Compound & Symmetry & Case & Method & Remark & Quadrupole coupling eQVzz/h of ²⁷Al [MHz] & Field-gradient asymmetry η & Net spin on the atom (in its Voronoi cell) [electrons] & Net s spin on the atom (in its PAW sphere) [electrons] & Net p spin on the atom (in its PAW sphere) [electrons] & Net d spin on the atom (in its PAW sphere) [electrons] \\
\hline
θ-alumina & C2/m & H–F complex (H(i)–F(O)), charge +1, spin 1/2, on the O site with 3 Al at a mean 1.83 Å, about C1 symmetry, nucleus: Al with 3 O at 1.73 to 1.77 Å, 1 F at 1.86 Å and 1 H at 1.98 Å, 1.98 Å from the atom with the most spin & HSE06 & this charge is never the stable one & 14.0 & 0.27 & 0.046 & 0.006 & 0.020 & 0.014 \\
wurtzite aluminum nitride & P63mc & substitutional Ta on the Al site (TaAl), charge +1, spin 1/2, about Cs symmetry, nucleus: Al with 4 N at 1.88 to 1.91 Å, 3.26 Å from the atom with the most spin & HSE06 & - & 2.07 & 0.58 & 0.013 & 0.003 & 0.005 & 0.002 \\